Calculated properties

Within v2-sregTM, MoNb2O8 in Cmm2 is found to have an orientationally averaged effective hole mass (harmonic average) of 2.291 mₑ and a median of the optical transition energies of 5.213 eV.
LaLuO3 in P3m1 (+1.6% biaxial strain in the (11-20) plane, other dimensions held) was studied in r2SCAN (remark: doubtful), where its orientationally averaged effective hole mass (harmonic average) equals 1.255 mₑ.
Within HSE06, HgNa2SiS3Se in Cm (remark: doubtful) is found to have an orientationally averaged effective hole mass (harmonic average) of 1.063 mₑ.
hexagonal boron nitride (under uniaxial strain of -2.4% in the [1-100] direction) was studied in GFN1-xTB (tight binding) (remark: doubtful), where its orientationally averaged effective hole mass (harmonic average) equals 1.233 mₑ.
Al5N3O3 in Pmm2 was studied in HLE16 (remark: doubtful), where its orientationally averaged effective hole mass (harmonic average) equals 3.302 mₑ.
Within MS0, KNa2AgO2 in I4/mmm (remark: doubtful) is found to have an orientationally averaged effective hole mass (harmonic average) of 1.972 mₑ.
Within vdW-DF2, C14H26NiO6 in P-1 (remark: doubtful) is found to have an orientationally averaged effective hole mass (harmonic average) of 7.672 mₑ.
GaIn5P6 in P3m1 was studied in PBEsol, where its orientationally averaged effective hole mass (harmonic average) equals 0.149 mₑ.
Cd5ZnS3Se3 in P3m1 (-1.5% biaxial strain in the (10-10) plane) was studied in PBEsol, where its orientationally averaged effective hole mass (harmonic average) equals 0.233 mₑ, its strain energy per atom equals 3.140 meV per atom and its average in-plane stress (σxx + σyy)/2 (tensile > 0) equals -1.187 GPa.
Within MVS, La2STeH2 in P-3m1 is found to have an orientationally averaged effective hole mass (harmonic average) of 0.740 mₑ.
Ni2BrCl3 in P1 (ordering with P1 symmetry, 36% of pairs unlike) was studied in r2SCAN+rVV10 (remark: doubtful: the gap is so narrow that the bands may be inverted), where its orientationally averaged effective hole mass (harmonic average) equals 3.276 mₑ.
Within PBEsol, Sc2Sr2O5 in P4/mmm (using the Sr2Lu2O5 cell parameters) (remark: doubtful) is found to have an orientationally averaged effective hole mass (harmonic average) of 1.207 mₑ.
B7NP6 in I-4m2 was studied in PBEsol, where its orientationally averaged effective hole mass (harmonic average) equals 0.314 mₑ.
Within rVV10, C16H8Br2As2O2 in P21/c (remark: doubtful: the cells may differ in a second way, such as a distortion that only some of them made, so their differences needn't come from the stated change) is found to have an orientationally averaged effective hole mass (harmonic average) of 0.755 mₑ, a Voigt–Reuss–Hill shear modulus of 6.71 GPa and an E_VRH of 17.66 GPa.
Within r2SCAN+D4, C8H6Cl4 in P-1 (remark: doubtful) is found to have an orientationally averaged effective hole mass (harmonic average) of 4.767 mₑ.
Li2TiBr6 in P-31m (on the lattice of Li2HfBr6) was studied in rev-vdW-DF2, where its orientationally averaged effective hole mass (harmonic average) equals 0.980 mₑ, its Voigt–Reuss–Hill shear modulus equals 7.46 GPa, its E_VRH equals 18.46 GPa, its elastic stiffness coefficient c11 equals 35.57 GPa and its elastic stiffness coefficient c12 equals 9.76 GPa.